crystal & space group & method & result \\
\hline
InAl$_{2}$P$_{2}$Sb & Cm & PET-OMAD-S (machine-learned potential) & shear modulus (Hill average) 31.95 GPa; Young's modulus (Hill average) 82.34 GPa; Poisson's ratio (Hill average) 0.288; Vickers hardness (empirical estimate) 4.825 GPa; longitudinal speed of sound in a polycrystal 5.200 km/s; transverse speed of sound in a polycrystal 2.835 km/s \\
aluminum molybdenum nitride (AlMoN$_{2}$) & Pmma & MACE-MPA-0 (machine-learned potential) & shear modulus (Hill average) 144.7 GPa; Young's modulus (Hill average) 375.9 GPa; Poisson's ratio (Hill average) 0.299; longitudinal speed of sound in a polycrystal 8.787 km/s; transverse speed of sound in a polycrystal 4.704 km/s; elastic Debye temperature 736.3 K \\
sodium yttrium indium iodide (NaYIn$_{2}$I$_{6}$) & R3 & PET-OMat-S (machine-learned potential) & shear modulus (Hill average) 4.39 GPa; Young's modulus (Hill average) 11.67 GPa; elastic constant C11 18.66 GPa; elastic constant C12 10.40 GPa; elastic constant C13 8.23 GPa; elastic constant C33 13.41 GPa \\
TlIn4I5 & R-3m & WC & shear modulus (Hill average) 7.76 GPa; Young's modulus (Hill average) 20.82 GPa; elastic constant C11 33.10 GPa; elastic constant C12 12.33 GPa; elastic constant C13 20.32 GPa \\